Crystal, Space group, System, Method, Lowest optical phonon at the zone centre (negative if imaginary) [cm⁻¹]
cubic perovskite CsHgF3, Pm-3m, at 2.5 GPa, PBEsol, 60.34
half-Heusler TiNiSn, F-43m, -, PBE, 221.8